{"compound": "rutile SnO2", "space_group": "P42/mnm", "system": "+2.4% biaxial strain in the (110) plane, other dimensions held", "method": "PET-MAD-S 1.6 (machine-learned potential)", "lowest zone-center optical phonon frequency (negative if imaginary) [1/cm]": 139.3}
{"compound": "rutile TiO2", "system": "pressure: 4.5 GPa", "method": "rigid-ion Morse (force field)", "lowest zone-center optical phonon frequency (negative if imaginary) [1/cm]": 219.5}
{"compound": "BN", "space_group": "F-43m", "system": "uniaxial [111] strain of -1.5%", "method": "DFT (PBEsol)", "lowest zone-center optical phonon frequency (negative if imaginary) [1/cm]": 1054}
{"compound": "KLuS2", "space_group": "R-3m", "system": "-1.5% biaxial strain in the (10-10) plane", "method": "r2SCAN meta-GGA", "lowest zone-center optical phonon frequency (negative if imaginary) [1/cm]": 106.3, "ε∞ (isotropic average)": 4.590, "mean long-wavelength refractive index": 2.142}
{"compound": "HgZnS2", "space_group": "P3m1", "method": "optB88-vdW", "lowest zone-center optical phonon frequency (negative if imaginary) [1/cm]": 35.19}
{"compound": "YGa3", "space_group": "Pm-3m", "method": "DFT-LDA", "lowest zone-center optical phonon frequency (negative if imaginary) [1/cm]": 99.98}
{"compound": "InGa2AlO6", "space_group": "R3", "method": "MACE-MPA-0 (machine-learned potential)", "lowest zone-center optical phonon frequency (negative if imaginary) [1/cm]": 142.8}
{"compound": "CdZnGa4O8", "space_group": "F-43m", "method": "GFN1-xTB (tight binding)", "lowest zone-center optical phonon frequency (negative if imaginary) [1/cm]": 72.72}
{"compound": "TaSi", "space_group": "P63/mmc", "system": "pressure: 3 GPa", "method": "optB88-vdW", "lowest zone-center optical phonon frequency (negative if imaginary) [1/cm]": 70.00}
{"compound": "InOCl", "system": "sheet, +2.4% biaxial strain in its plane", "method": "DFT (PBE)", "lowest zone-center optical phonon frequency (negative if imaginary) [1/cm]": 67.38}
{"compound": "3R-WS2", "space_group": "R3m", "system": "+3.6% shear strain between [1-100] and [0001]", "method": "DFT-LDA", "lowest zone-center optical phonon frequency (negative if imaginary) [1/cm]": 301.3}
{"compound": "Sn3Ge7", "space_group": "R3m", "method": "PET-OMAD-S (machine-learned potential)", "lowest zone-center optical phonon frequency (negative if imaginary) [1/cm]": 31.85}
{"compound": "InGaSe2", "system": "sheet", "method": "DFT-LDA", "lowest zone-center optical phonon frequency (negative if imaginary) [1/cm]": 44.97}
{"compound": "Cd4GeSiO8", "space_group": "P3m1", "method": "DFT (PBEsol)", "lowest zone-center optical phonon frequency (negative if imaginary) [1/cm]": 19.73}
{"compound": "ScSb3Se4Te2", "space_group": "R3m", "method": "DFT-LDA", "lowest zone-center optical phonon frequency (negative if imaginary) [1/cm]": 22.47}
{"compound": "MoTe2", "system": "two-dimensional crystal", "method": "DFT (PBEsol)", "lowest zone-center optical phonon frequency (negative if imaginary) [1/cm]": 118.3}